crystal & case & method & remark & activation barrier from the adsorbed reactant [eV] \\
\hline
reaction Ir(acac)(CO)2* → Ir(CO)2* + acac* on Ir(211) precovered with 1.6 acac per nm² & 1.82 nm² cell, acac: acetylacetonate & r²SCAN+rVV10//rev-vdW-DF2 & the same calculation in rev-vdW-DF2 missed its lab check on clean surfaces' barriers; the layer rearranges into a higher form than its reference, and a lower one may exist; the layer has a lower arrangement that the search missed; the barrier may be too high, as the path starts above the reactants' lowest state; the search may have missed a lower arrangement of the layer & 0.33 \\